crystal, case, functional, remark, "integrated IR absorption intensity per cell, polarised along the surface normal [km/mol]"
Si(001)-2×1 with adsorbed H on all spectator sites, "band of the symmetric Si-Cl stretch of Cl bonded to Si (mixed with the symmetric Ge-Si stretch of Si bonded to two Cl and two Ge; one mode per cell) at the reacting site after the step SiCl2(g) → SiCl2* (at the two atoms of one dimer (bare Ge and bare Ge)), 2.4 nm² supercell", DFT-PBEsol, not checked against measurements; the product may have lower forms, 82
α-cristobalite SiO2(101) with 4.9 single silanols per nm², "band of the twist of SiH2 bonded to I and O (mixed with the rock of SiH2 bonded to I and O; one mode per cell) at the reacting site after the step O-H* + SiH2I2 → O-SiH2I* + HI, 1.6 nm² cell", rev-vdW-DF2, not checked against measurements; the product may have lower forms, 8.1
β-Si3N4(0001) with 6.0 NH2 and 6.0 NH per nm², "band of the skeletal bend at C bonded to three C and Hf (mixed with the C-C stretch of CH3 bonded to C; skeletal bend at CH bonded to two C and Hf; the higher in wavenumber of 2 such; 4 modes per cell) at the reacting site after the step N-H* + Hf(MeCp)2Me(OMe) → N-Hf(MeCp)2(OMe)* + CH4, 1.5 nm² cell", r2SCAN+rVV10, "not checked against measurements; the product may have lower forms; less sure, as it couples to atoms that were held", 1.1